DFT results

CeAl2Ge2 (space group P-3m1) by DFT (PBEsol) -> D(E) averaged from about 0.4 eV below to about 0.4 eV above EF 1.749 states/eV per atom, DOS spin polarization near EF 54.68 %, highest spin magnetic moment among all atomic sites 0.723 Bohr magnetons
SnSTe (space group R3m, rhombohedral), substitutional lead on the tin site (Pb_{Sn}) (3-fold site), 1 in 8 by SCAN -> D(E) averaged from about 0.4 eV below to about 0.4 eV above EF 0.293 states/eV per atom
Sc2HfRu3 (space group P4/mmm, tetragonal), neutral hydrogen interstitial (H_{i}), 24-atom cell by r2SCAN meta-GGA -> D(E) averaged from about 0.4 eV below to about 0.4 eV above EF 0.548 states/eV per atom
In4Se3S2 (space group C2/m) by DFT (PBEsol) -> D(E) averaged from about 0.4 eV below to about 0.4 eV above EF 0.239 states/eV per atom, isotropic shear modulus μ (Hill approximation) 25.00 GPa, E_Hill 63.70 GPa, ν_VRH 0.274
Ba6PtNi (space group P-31c, trigonal) by DFT (PBEsol) -> D(E) averaged from about 0.4 eV below to about 0.4 eV above EF 0.849 states/eV per atom
La2Ir4InAs3 (space group P-4m2), Si substituting for As (8-fold site), 1 in 12 by HSE06 hybrid DFT -> D(E) averaged from about 0.4 eV below to about 0.4 eV above EF 0.372 states/eV per atom
Hf2MoPd (space group Fm-3m), neutral Hf-on-Mo antisite, 32-atom cell by HSE06 hybrid DFT -> D(E) averaged from about 0.4 eV below to about 0.4 eV above EF 0.471 states/eV per atom
Mg4LaY (space group F-43m), Li substituting for Mg, 1 in 32 by r2SCAN meta-GGA -> D(E) averaged from about 0.4 eV below to about 0.4 eV above EF 0.921 states/eV per atom
Ti4Nb4Zn (space group I4/mmm, tetragonal) by r²SCAN+D3(BJ) -> D(E) averaged from about 0.4 eV below to about 0.4 eV above EF 1.193 states/eV per atom
Pd4Cu3Sn2 (space group C2/m, monoclinic) by DFT (PBEsol) -> D(E) averaged from about 0.4 eV below to about 0.4 eV above EF 0.315 states/eV per atom, isotropic shear modulus μ (Hill approximation) 47.64 GPa, E_Hill 130.3 GPa, ν_VRH 0.368, longitudinal sound velocity vl (polycrystalline) 4.614 km/s, polycrystalline shear wave velocity 2.109 km/s
Ca3LaTi4O12 (space group Pm, monoclinic) by r²SCAN+D3(BJ)-ATM -> D(E) averaged from about 0.4 eV below to about 0.4 eV above EF 0.214 states/eV per atom
Cu3Sn (space group P6_3/mmc, hexagonal), substitutional cobalt on the tin site (Co_{Sn}), 1 in 6 by HISS -> D(E) averaged from about 0.4 eV below to about 0.4 eV above EF 0.210 states/eV per atom, DOS spin polarization near EF -0.20 %, net μ_spin per cell 2.075 Bohr magnetons, highest spin magnetic moment among all atomic sites 1.994 Bohr magnetons
Ti4MoNi (space group P4/mmm) by rVV10 -> D(E) averaged from about 0.4 eV below to about 0.4 eV above EF 1.402 states/eV per atom
L12 VRh3, substitutional gold on the rhodium site (Au_{Rh}), 1 in 24 by v2-sregTM -> D(E) averaged from about 0.4 eV below to about 0.4 eV above EF 0.773 states/eV per atom
rock-salt InP (space group Fm-3m) by WC -> D(E) averaged from about 0.4 eV below to about 0.4 eV above EF 0.482 states/eV per atom
MoSi2-type Ti2Pd, substitutional vanadium on the palladium site, 1 in 9 by r2SCAN meta-GGA -> D(E) averaged from about 0.4 eV below to about 0.4 eV above EF 0.765 states/eV per atom, DOS spin polarization near EF -5.58 %, net μ_spin per cell 3.637 Bohr magnetons, highest spin magnetic moment among all atomic sites 2.335 Bohr magnetons
NiCu3 (space group I4/mmm), neutral Ni vacancy, 32-atom cell by HSE06 hybrid DFT -> D(E) averaged from about 0.4 eV below to about 0.4 eV above EF 0.281 states/eV per atom
Hf3SSe3Te2 (space group P3m1, trigonal), substitutional antimony on the sulfur site (Sb_{S}), 1 in 4 by r²SCAN+rVV10 -> D(E) averaged from about 0.4 eV below to about 0.4 eV above EF 0.196 states/eV per atom
La2MnPt9 (space group P4/mmm, tetragonal), neutral platinum monovacancy (V_{Pt}) (site 2 of 4), 24-atom cell by r2SCAN meta-GGA -> D(E) averaged from about 0.4 eV below to about 0.4 eV above EF 0.604 states/eV per atom, DOS spin polarization near EF 3.78 %, net μ_spin per cell 9.734 Bohr magnetons, highest spin magnetic moment among all atomic sites 4.140 Bohr magnetons
Hf10PtSb5 (space group C2), neutral Hf vacancy (15-fold site), 32-atom cell by r²SCAN+SOC -> D(E) averaged from about 0.4 eV below to about 0.4 eV above EF 0.649 states/eV per atom
Au3Cu (space group Pm-3m) by DFT-LDA -> D(E) averaged from about 0.4 eV below to about 0.4 eV above EF 0.297 states/eV per atom
Ti2Nb2CN3 (space group P4mm) by r²SCAN+SOC -> D(E) averaged from about 0.4 eV below to about 0.4 eV above EF 0.428 states/eV per atom
Au6Zn8Sn (space group R-3), neutral Zn vacancy (11-fold site), 30-atom cell by DFT (PBEsol) -> D(E) averaged from about 0.4 eV below to about 0.4 eV above EF 0.302 states/eV per atom
NbPdGe (space group P-62m, hexagonal) by MS-PBEl (remark: doubtful: the average over energy may be far from the value at the Fermi level itself, and can even change the other way) -> D(E) averaged from about 0.4 eV below to about 0.4 eV above EF 0.696 states/eV per atom